| crystal | space group | theory | remark | result |
|---|---|---|---|---|
| Rb4Ge9 | I4mm | G0W0 with spin-orbit coupling | - | computed bandgap 1.95 eV |
| gamma′-TaCo3 | - | r²SCAN | - | modulus of rigidity (G) 91 GPa; tensile modulus 244 GPa |
| fcc Al(111)/trigonal MgBr2(0001) interface | - | r²SCAN+rVV10 | - | shortest distance across the interface 3.68 Å; potential step due to the interface dipole 0.248 eV |
| β-Ta2N(10-10)/hexagonal ZnO(10-10) interface | - | r²SCAN+rVV10 with HSE06 band edges | this method failed a lab check: a barrier's change between two metals on one substrate | electron Schottky barrier -0.335 eV; hole Schottky barrier 2.86 eV |
| cubic BaO(100)/orthorhombic Bi2SiO5(110) interface, lattice match 2 | - | r²SCAN+rVV10 | - | work of separation (WoS) 0.984 J/m²; shortest distance across the interface 2.09 Å; potential step due to the interface dipole -0.883 eV |
| β-Al0.25In0.5Ga1.25O3/β-Al0.5In0.25Ga1.25O3 heterojunction on a (010) β-Al0.25In0.25Ga1.5O3 substrate | - | a dielectric-dependent hybrid+SOC | this method failed a lab check: barrier for holes | ΔE_v (β-Al0.25In0.5Ga1.25O3 relative to β-Al0.5In0.25Ga1.25O3) 0.0503 eV |
| Nb3MoB8 | P6/mmm | r²SCAN | - | modulus of rigidity (G) 194 GPa; tensile modulus 480 GPa |
| PbTiO3/NaTa0.5Sb0.5O3 heterojunction on a (001) GdScO3 substrate | - | a dielectric-dependent hybrid+SOC | - | ΔE_v (PbTiO3 relative to NaTa0.5Sb0.5O3) 1.57 eV; computed band gap E_g of PbTiO3 2.42 eV; computed band gap E_g of NaTa0.5Sb0.5O3 4.88 eV |
| Ti3MoN | Pm-3m | r²SCAN | - | modulus of rigidity (G) 81 GPa; tensile modulus 214 GPa |
| PaCoNi2Be2 | Cmmm | r²SCAN | - | E_form -0.34 eV/atom |
| cubic ZrN(100)/cubic BaSe(100) interface | - | r²SCAN+rVV10 with HSE06 band edges | this method failed a lab check: a barrier's change between two metals on one substrate | electron Schottky barrier 0.00412 eV; hole Schottky barrier 2.66 eV |
| Fm-3m HfN(100) on C2/m Ni3Sn4(100) | - | r²SCAN+rVV10 | - | shortest distance across the interface 1.89 Å; ΔΦ (HfN relative to Ni3Sn4) -2.29 eV |
| Fm-3m Pt(111) on Fd-3m Y2Ti2O7(110) | - | r²SCAN+rVV10 | - | shortest distance across the interface 2.04 Å; potential step due to the interface dipole 1.56 eV |
| fcc Ag(100)/cubic ScF3(100) interface | - | r²SCAN+rVV10 | this method failed a lab check: work of separation | work of separation (WoS) 0.394 J/m² |
| rhombohedral GeSb2Te4(0001) with a hexagonal BN(0001) overlayer | - | r²SCAN+rVV10 with HSE06 band edges | - | ΔE_v (BN relative to GeSb2Te4) -2.00 eV; ΔE_c (BN relative to GeSb2Te4) 3.29 eV |
| Fm-3m SrO(100) on P-3m1 La2O3(01-11) | - | r²SCAN+rVV10 with HSE06 band edges | - | ΔE_v (SrO relative to La2O3) 0.280 eV; ΔE_c (SrO relative to La2O3) -0.219 eV |